Within r2SCAN+rVV10, the reaction [C2H3O2]* + TiCl4 → Cl* + [C2H3O2]TiCl3* at a full inhibitor layer of acetic acid (bound by AcOH → C2H3O2* + ½ H2; 7.6 per nm²), less one molecule per cell, on bare ruthenium(0001) (1.57 nm² cell) (remark: not checked against measurements; from a constrained structure, not a true saddle) is found to have a transition-state energy relative to the separated reactants of -0.44 eV and a surface reaction barrier starting from the adsorbed state of 0.24 eV. Within rev-vdW-DF2//r2SCAN+rVV10, the reaction MoCl5 → MoCl4* + Cl* at a full inhibitor layer of acetylacetone (enol) (bound by Hacac → C5H7O2* + ½ H2; 3.4 per nm²), less one molecule per cell, on clean TiN(100) surface (1.78 nm² cell) (remark: not checked against measurements; an unconfirmed saddle) is found to have a transition-state energy relative to the separated reactants of -2.22 eV, a surface reaction barrier starting from the adsorbed state of 0.33 eV and a transition-state destabilization by the inhibitor (positive if raised), inhibited minus uninhibited surface at their respective best sites of 2.61 eV.